Computed values

compound	space group	functional	remark	Pugh's ratio B/G	longitudinal sound velocity vL [km s⁻¹]	transverse wave speed cT [km s⁻¹]	mean acoustic wave velocity [km s⁻¹]	Debye temperature [K]	κL,min [W m⁻¹ K⁻¹]
AgLa₂O₂	I4/mmm	r2SCAN	metallic, and in good metals electrons carry most of the heat	2.80	3.78	1.86	2.09	222	0.53
lithium metaphosphate	P2₁/c	r2SCAN	-	1.92	4.98	2.76	3.08	401	1.1
Ga₂Sr₃Sb₄	C2/c	r2SCAN+rVV10	-	1.78	3.66	2.07	2.30	215	0.43
MnV₃P₆O₂₄	P1	r2SCAN+U	-	1.36	6.54	3.98	4.40	566	1.5
Fe₃W₂P	P6₃/mmc	r2SCAN	metallic, and in good metals electrons carry most of the heat	2.00	5.62	3.08	3.43	441	1.2
NiCoScP₂	I4̄m2	r2SCAN	metallic, and in good metals electrons carry most of the heat	1.83	7.09	3.99	4.44	565	1.5
Pd₅Y₄Ca	P4/mmm	r2SCAN	metallic, and in good metals electrons carry most of the heat	2.59	4.19	2.12	2.37	254	0.61
FeMn₃	P4/mmm	r2SCAN	metallic, and in good metals electrons carry most of the heat	1.21	5.29	3.31	3.65	454	1.2
GaNiCoHf	F4̄3m	r2SCAN	metallic, and in good metals electrons carry most of the heat	2.03	5.07	2.76	3.08	383	1.0
FeMg₄O₅	P1̄	r2SCAN+U	-	1.72	8.33	4.77	5.30	745	2.2
V₂AlLaO₈	P3̄m1	r2SCAN	-	2.76	6.57	3.25	3.65	455	1.3
FeBa₂O₄	I4/mmm	r2SCAN+U	metallic, and in good metals electrons carry most of the heat	2.10	5.18	2.79	3.12	376	0.98
Co₂Pr₂I	P6₃/mmc	r2SCAN+rVV10	metallic, and in good metals electrons carry most of the heat	2.06	3.72	2.02	2.25	229	0.50
LaYRu2Sn2	Cm	r2SCAN	metallic, and in good metals electrons carry most of the heat	2.02	4.03	2.20	2.45	256	0.57
barium hexafluoroiridate(IV)	R3̄	r2SCAN	-	1.72	3.46	1.98	2.20	270	0.70
HgCaO₂	R3̄m	r2SCAN	-	4.53	3.89	1.61	1.82	210	0.59
TiV4W	F-43m	r2SCAN	metallic, and in good metals electrons carry most of the heat	5.92	5.43	2.01	2.29	281	0.89
InYSr₂Te₅	Cmc2₁	r2SCAN+rVV10	-	1.84	3.31	1.86	2.07	190	0.37
SrRuAgP	P4/nmm	r2SCAN	metallic, and in good metals electrons carry most of the heat	2.39	4.07	2.11	2.36	251	0.59
Ga₆Pt₄Ba	P6̄m2	r2SCAN	metallic, and in good metals electrons carry most of the heat	2.90	4.03	1.96	2.20	251	0.65
Ag₂Sr₃Ge₄	C2/m	r2SCAN	metallic, and in good metals electrons carry most of the heat	1.70	4.10	2.35	2.62	264	0.56
LaAgSi2	Cmcm	r2SCAN	metallic, and in good metals electrons carry most of the heat	1.61	5.25	3.06	3.39	369	0.85
Cu₃HfSc₂	Cmmm	r2SCAN	metallic, and in good metals electrons carry most of the heat	2.45	4.71	2.42	2.71	315	0.81
wurtz-stannite ZnAg₂SiS₄	-	r2SCAN	-	3.23	4.64	2.17	2.44	265	0.66
Mo₃HfCs₂O₁₂	C2/c	r2SCAN	-	1.91	3.10	1.72	1.92	212	0.50
Bi₂Ca₂Sr₂O	I4/mmm	r2SCAN+rVV10	-	1.42	3.98	2.40	2.66	260	0.53
In₅Ti₂Zr	I4/mmm	r2SCAN	metallic, and in good metals electrons carry most of the heat	1.63	4.66	2.71	3.00	326	0.75
NbTlB₂O₆	Pna2₁	r2SCAN	-	1.45	3.81	2.28	2.52	314	0.81
Cu3Si	I4/mmm	r2SCAN	-	2.51	5.63	2.88	3.22	424	1.2
CoFeB₂	P2₁/m	r2SCAN	metallic, and in good metals electrons carry most of the heat	1.72	8.16	4.67	5.19	778	2.5
NbAsO₄	P1̄	r2SCAN+rVV10	-	1.53	4.46	2.63	2.92	364	0.95
C₃₄H₂₂N₆O₁₄Zn₄	P1̄	r2SCAN+rVV10	-	3.04	5.14	2.46	2.77	385	1.2